Computed values

formula, symmetry, case, theory, remark, ionization potential (IP) [eV]
PtS6SnTi, R3, "2D form, thickness 1 layer", HSEsol, doubtful, 7.09
Rb2VSe5, C2, "(001) surface, 4.9 Å film", r²SCAN+rVV10, not the ground state, 4.13
(100) AsFrNa2S4 surface, I-42m, 7.2 Å thick, r²SCAN+D3(BJ), -, 5.82
PtSnMoS6, P312, "sheet, 2 layers", r²SCAN, "doubtful: the cells may differ in a second way, such as a distortion that only some of them made, so their differences needn't come from the stated change", 5.84
Al2Mg2S2Se3, -, "point defect v_Se^0 (6-fold site) in a sheet, 36-site supercell", HISS, -, 3.22
(001) SnSr2 surface, Pnma, 15.0 Å thick, r²SCAN+D3(BJ), -, 2.58
(101) Ag2BeI4 surface, I-42m, 11.2 Å thick, SCAN+rVV10, -, 6.29
(110) AgCsKSb surface, Ama2, 5.1 Å thick, HSE06, -, 2.39
(001) Al2Ge2O7 surface, C2/c, 13.7 Å thick, LDA, -, 8.12
(11-20) K5LiSb2 surface, R-3m, 11.9 Å thick, HISS, -, 3.05
(101) Ruddlesden-Popper Fe2O6Sr3 surface, -, 3.7 Å thick, HSEsol, not the ground state; doubtful: this k-mesh is coarse for a metal, 5.51
(010) S6Sn5 surface, C2/m, 11.2 Å thick, PBEsol, -, 4.87
(11-20) Cl6NaTl2Y surface, R-3, 3.8 Å thick, r²SCAN, -, 6.58
(110) Mn2O8SnSr2 surface, C2/m, 15.5 Å thick, HISS, -, 6.63
Bi3S2SbTe4, Pm, "2D form, thickness 1 layer", r²SCAN+rVV10, doubtful, 5.28
(001) F8Ni2Pt surface, C2/m, 4.2 Å thick, HSE06, not the ground state, 8.99